lithium hydride [Fm3̄m], +2% uniaxial strain along [111], other dimensions held
functional: PBE
mean NN distance: 2.014 Å
smallest first-neighbour distance of hydrogen: 2.014 Å
longest center-to-vertex distance in the H coordination polyhedron: 2.014 Å

Cs₂SnGeI₆ [P4/m]
functional: PBEsol
V/N: 42.9 A^3/atom